DFT results

chalcostibite CuSbS2 in Pnma, (100) surface, 15.0 Å film / r2SCAN+rVV10 / surface energy 0.63 J/m2
trigonal Cu2InScO4(11-20) surface in P-3m1, #164, 6.6 Å film / DFT-PBE / surface energy 0.82 J/m2
GaScN2 in R3m, (11-20) surface, 8.3 Å film / DFT-PBEsol / surface energy 1.48 J/m2
hexagonal Hf2S(10-10) surface in P63/mmc, #194, 11.6 Å film / DFT-PBEsol / surface energy 2.23 J/m2